First-principles data

When Sc1 Ta5 in P-62m (at 1 GPa) is calculated with HSEsol+SOC (remark: doubtful: it includes the strain energy of another functional's geometry), the enthalpy with the Cm phase taken as zero is 69.89 meV atom⁻¹.